First-principles data

Within hybrid DFT (HSE06), tetragonal Zn$_{13}$Sb$_{2}$O$_{16}$F$_{4}$ (I$\bar{4}$, No. 82) is found to have an E$_{form}$ of -1.6 eV/atom.

triclinic K$_{12}$(AsO$_{5}$)(AsO$_{4}$)$_{3}$ (P1, No. 1) was studied in an optimally tuned hybrid with spin-orbit coupling, where its computed band gap equals 7.2 eV.

Within HSEsol, triclinic Ba$_{8}$Sr$_{7}$Ca$_{8}$EuMo$_{8}$O$_{48}$ (P1, No. 1) (remark: the magnetic order is undecided) is found to have a largest local moment of 6.75 Bohr magnetons and a spontaneous magnetization of 0.07 T.

Within DFT (r2SCAN), Ni8Pd (I4/mmm) is found to have a net spin moment of 0.7 Bohr magnetons per atom.